Calculated properties

With r2SCAN, we obtain for a neutral indium-on-zinc antisite defect in trigonal intermetallic CaZnIn in P31m, no. 157 (27-site supercell) a mean outward shift of the defect site's first shell of neighbours of 0.103 Å and a largest shift of a host atom of 0.135 Å.

With r2SCAN, we obtain for a neutral Pd vacancy in Pd4Au3Al in I4/mmm (32-atom cell) a mean outward shift of the defect site's first shell of neighbours of -0.057 Å and a largest shift of a host atom of 0.319 Å.

Calculations on a neutral gold vacancy in rhombohedral intermetallic Ti<sub>3</sub>Rh<sub>4</sub>Au in R-3m, no. 166 (32-site supercell) with r2SCAN yield a mean outward shift of the defect site's first shell of neighbours of -0.069 Å and a largest shift of a host atom of 0.158 Å.

With PBEsol, we obtain for a neutral phosphorus vacancy in tetragonal zirconium cobalt phosphide (ZrCo<sub>4</sub>P<sub>2</sub>) in P4<sub>2</sub>/mnm, no. 136 (28-site supercell) a mean outward shift of the defect site's first shell of neighbours of -0.040 Å and a largest shift of a host atom of 0.145 Å.

Calculations on a neutral Hf-on-Rh antisite in HfRh4Zn2Ga in P4/mmm (32-atom cell) with r2SCAN yield a mean outward shift of the defect site's first shell of neighbours of 0.035 Å and a largest shift of a host atom of 0.176 Å.

Calculations on a neutral arsenic vacancy (site 4 of 4) in monoclinic Ga<sub>6</sub>NAs<sub>4</sub>Sb in Cm, no. 8 (36-site supercell) with r2SCAN yield a mean outward shift of the defect site's first shell of neighbours of -0.186 Å and a largest shift of a host atom of 0.570 Å.

With r2SCAN, we obtain for a neutral nitrogen vacancy in tetragonal strontium gold nitride (Sr<sub>4</sub>Au<sub>2</sub>N) in I4/mmm, no. 139 (35-site supercell) a mean outward shift of the defect site's first shell of neighbours of 0.180 Å and a largest shift of a host atom of 0.366 Å.

Calculations on a neutral Pt vacancy in SrScPt2In in I-4m2 (25-atom cell) with r2SCAN yield a mean outward shift of the defect site's first shell of neighbours of 0.045 Å and a largest shift of a host atom of 0.141 Å.